At the LAK on r2SCAN geometries level, an O atom (bonded to 2 In and 2 Zn; 3.64 Å from the defect) at interstitial H (charge -1; as H on metal; nearest metals In at 1.9 Å, In at 2.0 Å, Ga at 2.7 Å, Ga at 2.8 Å and Zn at 3.0 Å) in amorphous InGaZnO<sub>4</sub> generated with a cooling rate of 3 K/ps (remark: such values missed their lab check; a learned potential made the glass; usually not the lowest form at this charge) shows a ¹⁷O quadrupolar coupling constant C_Q of 3.60 MHz.